Simulation summary

Task: estimate the PET-OMat-S (machine-learned potential) result for OsSb₂ (space group Pnnm).
Answer: lowest zone-centre optic mode frequency (negative when imaginary) 86.94 cm⁻¹

Task: estimate the PET-MAD-S 1.6+D3(BJ) (machine-learned potential) result for HfPtSe₄ (space group P2/m).
Answer: lowest zone-centre optic mode frequency (negative when imaginary) -49.13 cm⁻¹

Task: estimate the PET-MAD-S 1.6+D3(BJ) (machine-learned potential) result for BiSb₃Se₂Te₄ (space group Pm).
Answer: lowest zone-centre optic mode frequency (negative when imaginary) 41.03 cm⁻¹

Task: estimate the PET-OMat-S (machine-learned potential) result for Sn₄GeSi₃ (space group R3m).
Answer: lowest zone-centre optic mode frequency (negative when imaginary) 23.25 cm⁻¹

Q: What does SevenNet-0 (machine-learned potential) give for TiMoNb₂Co₈ (space group P3m1)?
A: The lowest zone-centre optic mode frequency (negative when imaginary) is 59.05 cm⁻¹.

Q: What does MACE-MPA-0 (machine-learned potential) give for MgCdZnS₃ (space group P3m1)?
A: The lowest zone-centre optic mode frequency (negative when imaginary) is 58.85 cm⁻¹.

Task: estimate the MACE-MPA-0 (machine-learned potential) result for Bi₂ScFeO₆ (space group Cm).
Answer: lowest zone-centre optic mode frequency (negative when imaginary) 19.15 cm⁻¹

Task: estimate the DFT (PBE) result for Cd₃SnTe₄ (space group P4/mmm).
Answer: lowest zone-centre optic mode frequency (negative when imaginary) 19.69 cm⁻¹

Task: estimate the DFT (PBEsol) result for RhCo (space group P6̄m2) (+1% (0001) biaxial strain).
Answer: lowest zone-centre optic mode frequency (negative when imaginary) 161.0 cm⁻¹

Task: estimate the DFT (PBE) result for CaTiO₃ (space group P4mm).
Answer: lowest zone-centre optic mode frequency (negative when imaginary) 136.2 cm⁻¹

Task: estimate the MACE-MPA-0 (machine-learned potential) result for WO3 (space group P4/nmm) (-4.5% biaxial strain in the (110) plane, other dimensions held) (remark: doubtful).
Answer: lowest zone-centre optic mode frequency (negative when imaginary) -192.7 cm⁻¹

Task: estimate the GFN1-xTB (tight binding) result for W₂Mo₂Se₇Te (space group P3m1).
Answer: lowest zone-centre optic mode frequency (negative when imaginary) 14.79 cm⁻¹

Q: What does MACE-MPA-0 (machine-learned potential) give for SrHfNi₂Sb₂ (space group R3m)?
A: The lowest zone-centre optic mode frequency (negative when imaginary) is 70.09 cm⁻¹.

Q: What does DFT (PBE) give for Na₄Cl₃Br (space group I4/mmm)?
A: The lowest zone-centre optic mode frequency (negative when imaginary) is 71.24 cm⁻¹, the direction-averaged optical dielectric constant is 2.571, the long-wavelength index of refraction (isotropic average) is 1.603 and the birefringence (ne − no) is 0.000.

Task: estimate the vdW-DF-cx result for delta-TiCu.
Answer: lowest zone-centre optic mode frequency (negative when imaginary) 200.9 cm⁻¹

Q: What does r2SCAN meta-GGA give for PbSi₅C₆ (space group P31m)?
A: The lowest zone-centre optic mode frequency (negative when imaginary) is 163.9 cm⁻¹.